PtI3 (platinum triiodide) (space group C2/c, no. 15) by r²SCAN -> E_f -0.38 eV atom⁻¹; vs measured: Pt2I6 (phase not stated): formation enthalpy -168 kJ/mol
Sc3RhNi2 (space group P4/mmm) by PBEsol -> E_f -0.66 eV atom⁻¹
W2Co2NiRh (space group C2, no. 5) by r²SCAN -> E_f 0.09 eV atom⁻¹
LiInSe2 (LISe) (space group I41/amd, no. 141) by r²SCAN (remark: doubtful: it includes the strain energy of another functional's geometry) -> E_f -0.95 eV atom⁻¹
Ta5WAs6 (space group Amm2) by vdW-DF-C09 (remark: doubtful: it includes the strain energy of another functional's geometry) -> E_f -0.34 eV atom⁻¹
CsRb4Br5 (space group I4/mmm, no. 139) by r²SCAN -> E_f -2.08 eV atom⁻¹
TiSnS3Se (space group Cm) by SevenNet-0 (machine-learned potential) (remark: doubtful: it includes the strain energy of another functional's geometry) -> E_f -0.81 eV atom⁻¹
Ta2NbSi2 (space group P4/mbm) by LDA (remark: doubtful: it includes the strain energy of another functional's geometry) -> E_f -0.61 eV atom⁻¹